Computed values

- TlPbV2F9 (space group C2/c): PBE+U lattice parameter along the a axis 7.720 Å, b-axis lattice constant 13.01 Å, c-axis length 8.035 Å, ∠(a, c) of the conventional cell 94.90 degrees
- Ba2SnTiO6 (space group P4/mmm), +1.6% biaxial strain in the (001) plane: rigid-ion Morse (force field) strain-induced change in total energy 5.325 meV per atom, mean in-plane normal stress in the tension-positive convention 3.864 GPa
- LuYIn2O6 (space group Imm2): DFT (PBEsol) direction-averaged hole mass m_h (harmonic mean) 1.321 m0
- hcp Mg (space group P63/mmc), +1.5% uniaxial strain along [11-20]: PBE+D2 (remark: doubtful) strain-induced change in total energy -0.010 meV per atom
- W3MoSe5Te3 (space group Pm), +5.4% [010]/[001] shear strain: B3LYP (remark: doubtful: the step to a band edge, which was taken from another method's bands, may not hold here) theoretical band-gap energy 1.6 eV
- Mn2BiBr (space group P3m1): RPBE volume per atom 26 Å^3/atom
- Pb2CdSeTe2 (space group I4mm), biaxial ε_∥ = +2%, (001) plane: PET-MAD-S 1.6 (machine-learned potential) strain-induced change in total energy 7.210 meV per atom, mean in-plane normal stress in the tension-positive convention 1.748 GPa
- In4Al2N3Sb3 (space group P3m1): PBE+D3 D(E) averaged from about 0.4 eV below to about 0.4 eV above E_F 0.182 states/eV per atom
- InGa2N3 (space group P3m1), biaxial ε_∥ = +3%, (0001) plane: DFT-LDA theoretical band-gap energy 0.4 eV
- ordered InP0.25As0.75 (space group Amm2): SevenNet-0 (machine-learned potential) formation energy from the elements -0.2 eV atom⁻¹
- Li2NiInF7 (space group Imma): PBE+U lattice parameter along the a axis 7.566 Å, b-axis lattice constant 10.51 Å, c-axis length 7.049 Å
- h-BN, -2.4% strain along the [1-100] axis, no transverse cell relaxation: rev-vdW-DF2 mean nearest-neighbour distance 1.423 Å, shortest B–neighbor distance in the first coordination shell 1.423 Å, distance from B to its farthest first-shell neighbor 1.436 Å
- PdNi5GeSi5 (space group Pmm2): DFT (PBEsol) volume per atom 12 Å^3/atom
- MnFe2Pd4Pt5 (space group Pmm2): LDA (VWN) magnetic moment 1.1 μB per atom
- NaBiS2 (space group R-3m), (0001) plane strained biaxially by +1.6%, remaining dimensions unchanged: DFT (PBEsol) mean nearest-neighbour distance 2.865 Å, shortest S–neighbor distance in the first coordination shell 2.838 Å, distance from S to its farthest first-shell neighbor 2.949 Å
- B2 CoSi: DFT-LDA formation energy from the elements -0.4 eV atom⁻¹ [lab value: CoSi (P213): formation enthalpy = -100.4 kJ/mol (298 K)]